{"formula": "BaBi2Ta2O9", "sg": "I4/mmm", "xc": "r2SCAN", "m*_DOS,e [m_e]": 1.37, "smallest principal value of the conduction-band effective mass tensor [m_e]": 0.33, "electron effective mass in the heaviest direction [m_e]": 14.49, "vertical energy gap from the conduction band edge to the next band up [eV]": 0.07, "m*_DOS,h [m_e]": 4.38, "effective hole mass m_h* along the direction of smallest mass [m_e]": 1.90}